CoIn in P6/mmm, #191, Zn dopant on an In site (ZnIn) (site 2 of 2), 1 out of 18 by DFT-PBEsol (remark: doubtful) -> total magnetic moment per cell 16.54 Bohr magnetons
SmTlTe2(11-20) slab in R-3m, #166, 4.5 Å thick film by DFT-PBEsol -> workfunction 4.8 eV
Ruddlesden-Popper Sr2TiO4 in I4/mmm, #139, Cd dopant on a Ti site (CdTi), 1 out of 5 by r²SCAN+rVV10 -> total magnetic moment per cell 2 Bohr magnetons, maximum local spin moment 0.317 Bohr magnetons
InGa3N2As2 in Cm, (010) surface, 9.0 Å film by hybrid DFT (HSE06) (remark: doubtful: it includes the strain energy of another functional's geometry) -> surface energy σ -0.3 J m⁻²